Calculated properties

We ran PW91 on Na3In2F5 (space group I4/mmm) and found that its hole mass (harmonic mean over directions) is 1.653 m_e. When Ti6GaSb (space group P-6m2) (external pressure of 2.5 GPa) is calculated with LDA (VWN), the density of states within about 0.2 eV of the Fermi level is 1.017 states/eV per atom. When TlInBi2 (space group P4/mmm) is calculated with PBE+SOC (remark: doubtful: the k-mesh, or the interpolation on it, may be too coarse), the density of states within about 0.2 eV of the Fermi level is 0.511 states/eV per atom and the mean Fermi velocity is 5.277 10⁵ m/s. When LiFeNbO4 (space group Imma) (alternating spin-up and spin-down (110) planes) is calculated with PBE, the net moment is 0.00 μB per atom. We ran PET-OMat-S (machine-learned potential) on MoFeCuMg (space group P4mm) and found that its lowest optical phonon at the zone centre (negative if imaginary) is 121.5 cm⁻¹. When HfTiSe2Te2 (space group P3m1) is calculated with r2SCAN, the calculated band gap is 0.00 eV. When a sheet of NbSSe is calculated with PBE (remark: without LO-TO splitting), the top optical phonon is 361 cm⁻¹. When MgTiO3 (magnesium titanate) (space group I4/mcm) is calculated with r2SCAN, the calculated smallest direct gap is 2.636 eV. Experimentally, MgTiO3 (geikielite, R-3) has a band gap of 3.7 eV.